| Formula | Case | Method | Remark | Result |
|---|---|---|---|---|
| a regular Hf-O bond near the interface of orthorhombic Hf0.5Zr0.5O2(100) on amorphous Al2O3 | 0.0 Å into the amorphous Al2O3 from interface 1, total charge 0, reaction: among the atoms of Hf-O + H2O, a step that breaks Al-O, Al-O, Al-O and O-H and forms Zr-O, Hf-O, Al-O, Al-O, Al-O and O-H | r²SCAN+rVV10 | one path at one site in one model; a more direct path may be much lower; not checked against measurements | energy of the transition state relative to the neutral site alone and H2O in the gas 0.64 eV |
| an O vacancy near the interface of nitrided SiO2 on the polar faces of 4H-SiC | 0.6 Å into the amorphous SiO2 from interface 2, the C face, (000-1), of 4H-SiC against nitrided SiO2, total charge 0, reaction: Si-C + H2O → Si-OH + H-C | DFT-HSE06 | one path at one site in one model; an end point may not be fully relaxed; may include a change elsewhere in the stack; not checked against measurements | energy of the transition state relative to the neutral site alone and H2O in the gas 1.35 eV; energy of the final state relative to the neutral site alone and H2O in the gas -0.67 eV |
| regular Si-N bond near the interface of Si₃N₄ on Si(001) | 1.8 Å into the amorphous Si3N4 from interface 1, total charge 0, reaction: among the atoms of Si-N + H2O, a step that breaks Si-N and O-H and forms Si-O and N-H | DFT-r2SCAN | one path at one site in one model; a more direct path may be much lower; not checked against measurements | energy of the transition state relative to the neutral site alone and H2O in the gas 1.50 eV |